First-principles data

We ran DD-PBE0 on HSE06 geometries on Si on the C site adjacent to O at the C position in 4H-SiC (4H polytype, charge +1, spin 1/2, on the hexagonal site of C and the quasi-cubic site of C, about Cs symmetry, nucleus: Si with 3 C at 1.87 Å, with the most spin) (remark: this charge is never the stable one; the isotropic part lacks core polarization) and found that its isotropic hyperfine interaction with the ²⁹Si nucleus is -360 MHz and its ²⁹Si anisotropic hyperfine parameter b (with A∥ = a + 2b) is -62.4 MHz. When S on a lattice site adjacent to Pt on a lattice site in diamond cubic Si (charge +1, spin 1/2, about C1 symmetry, nucleus: Si with 4 Si at 2.35 to 2.37 Å, 5.92 Å from the atom with the most spin) is calculated with r²SCAN on HSE06 geometries (remark: the isotropic part lacks core polarization), the isotropic hyperfine interaction with the ²⁹Si nucleus is -26.2 MHz and the ²⁹Si anisotropic hyperfine parameter b (with A∥ = a + 2b) is -3.89 MHz.